{"compound": "Al1 Mn8 Zr3", "space_group": "P3m1", "method": "r2SCAN", "maximum on-site magnetic moment [μB]": 3.24, "μ_0M [T]": 0.00, "magnitude of the spin polarisation P at the Fermi energy [%]": 0.00, "energy by which FM order is favored over the best competing order [meV per magnetic atom]": -185}
{"compound": "CaMg2F6", "space_group": "C2/m", "method": "HSE06", "computed E_g [eV]": 9.3}
{"compound": "Ga1 Ni4 Y4", "space_group": "C2/m", "method": "r2SCAN", "ΔH_f [eV atom⁻¹]": -0.5}
{"compound": "Er1 O4 V1 (2 1 1)", "space_group": "I41/a", "method": "r2SCAN", "specific surface energy [J m-2]": 1.1}
{"compound": "Ta4Ni9Cu3", "space_group": "Pmm2", "system": "(010) surface, no spin", "method": "PBEsol", "specific surface energy [J m-2]": 2.8}
{"compound": "Hg2 Nb2 O7", "space_group": "Fd-3m", "system": "pair: Hg Nb", "method": "a learned potential", "energy cost of the most favorable two-atom site exchange from a machine learning interatomic potential, in cells relaxed by that potential and not by DFT [eV]": 2.58}
{"compound": "O8 W3", "space_group": "Pbam", "method": "r²SCAN+U+rVV10", "shear modulus [GPa]": 88, "elastic modulus [GPa]": 231}
{"compound": "double perovskite Ba2InTaO6", "method": "HSE06", "total magnetic moment per atom [μB per atom]": 0.0}